Compound  Space group  Case  Functional  Remark  γ_surf [J m⁻²]  experiment
ferroelectric LiTaO3  R3c  (11-20) surface, 5.1 Å film  DFT (PBEsol)  -  1.13  -
FeCoPt2  Pmmm  (110) surface, 4.4 Å film  EAM (force field)  doubtful: this method may have relaxed the cell to another structure than the given one  2.44  -
HfPdSi  Pnma  (010) surface, 5.8 Å film  DFT (PBEsol)  -  2.52  -
Ni₂GeSi (010) surface  P2₁/m  5.1 Å thick  DFT (LDA)  doubtful: it includes the strain energy of another functional's geometry  1.87  -
AuAg₃ (112̄0) surface  R3̄m  5.8 Å thick  EAM (force field)  -  1.09  -
KMnP (100) surface  P4/nmm  5.7 Å thick  DFT (PBE)  not the ground state  0.65  -
rock-salt scandium(III) nitride (110) surface  -  7.9 Å thick  RPBE  doubtful: it includes the strain energy of another functional's geometry  2.74  -
alpha-quartz silicon(IV) oxide (0001) surface  -  11.0 Å thick  DFT (PBEsol)  doubtful: it includes the strain energy of another functional's geometry  2.29  SiO2 (quartz, P3121): mean surface energy = 0.78 J/m² (powder)
FeCoNi2  Pmmm  (110) surface, 8.0 Å film  DFT (PBEsol)  -  2.41  -
RbPb₂AsBr₂ (112̄0) surface  P6̄m2  8.6 Å thick  DFT (LDA)  doubtful: it includes the strain energy of another functional's geometry  0.34  -
caesium hexafluorosilicate (110) surface  Fm3̄m  9.4 Å thick  DFT (r2SCAN)  -  0.19  -
Heusler Ni2MnSn  Fm-3m  (110) surface, 6.3 Å film  DFT (PBE)  doubtful: it includes the strain energy of another functional's geometry  1.38  -
β-Si3N4  P63/m  (0001) surface, 5.8 Å film  PBE+D3(BJ)  doubtful: it includes the strain energy of another functional's geometry  2.95  Si3N4 (phase not stated): mean surface energy = 1.8 J/m² (powder, clean, not oxidised)
CuAl₃ (010) surface  C2/m  6.9 Å thick  EAM (force field)  -  1.24  -
alpha-NaHg (001) surface  -  5.3 Å thick  DFT (r2SCAN)  doubtful: it includes the strain energy of another functional's geometry  0.30  -
Pb₂SSe (112̄0) surface  R3̄m  8.5 Å thick  DFT (r2SCAN)  doubtful: it includes the strain energy of another functional's geometry  0.32  -
LiInO2  I41/amd  (001) surface, 7.1 Å film  DFT (PBE)  -  0.76  -
theta-aluminium oxide (001) surface  -  10.9 Å thick  PBE+D3  doubtful: it includes the strain energy of another functional's geometry  2.08  Al2O3 (phase not stated): mean surface energy = 0.9 J/m²
TaW  Cmmm  (100) surface, 8.0 Å film  MACE-MPA-0 (machine-learned potential)  -  3.25  -
BaZn₂P₂ (100) surface  I4/mmm  5.9 Å thick  AM05  doubtful: it includes the strain energy of another functional's geometry  1.05  -
Ti₂VCN₂ (112̄0) surface  P3m1  5.9 Å thick  DFT (r2SCAN)  doubtful: it includes the strain energy of another functional's geometry  3.02  -
GeSiN₂O (100) surface  P2₁  9.7 Å thick  MACE-MPA-0 (machine-learned potential)  -  1.59  -
Al2CS  R-3m  (11-20) surface, 8.0 Å film  DFT (PBE)  -  1.51  -
InBPAs (112̄0) surface  P3m1  5.6 Å thick  PBEsol+D3(BJ)  doubtful: it includes the strain energy of another functional's geometry  0.74  -
MgZnO₂ (010) surface  Pmc2₁  11.2 Å thick  rigid-ion Morse (force field)  -  1.22  -
Sc₂In₂AlN₅ (100) surface  C2/m  9.1 Å thick  DFT (PBEsol)  -  2.63  -
indium mononitride (101̄0) surface  -  9.2 Å thick  DFT (PBEsol)  -  1.35  -
Mg₂ZnO₃ (010) surface  C2/m  9.1 Å thick  PBE+D3(BJ)  doubtful: it includes the strain energy of another functional's geometry  2.30  -
platinum (110) surface  -  8.4 Å thick  DFT (PBE)  -  1.92  Pt (Fm-3m): mean surface energy = 2.28 J/m² (polycrystal)
TaNiB₂ (001) surface  Pnma  12.2 Å thick  MACE-MPA-0 (machine-learned potential)  -  2.95  -
rock-salt YN  Fm-3m  (001) surface, 22.1 Å film  DFT (PBE)  -  0.99  -
Sr₂PdO₃ (100) surface  Immm  5.4 Å thick  DFT (PBE)  -  1.37  -